First-principles data

compound	space group	case	functional	remark	P_min (q = 0), lowest principal value of the elastic dipole tensor Pij (P > 0 for expansion) [eV]	intermediate principal elastic dipole component, charge 0 (sign convention: positive = expansive) [eV]	elastic dipole tensor, max. principal value (q = 0, > 0 for expansion) [eV]
4H-silicon carbide	P6₃mc	Mg-B pair (Mg_Si–B_Si), most stable geometry for each charge state	DD-r2SCAN	the spin is unsure; not checked against measurements	-1.0	1.4	3.8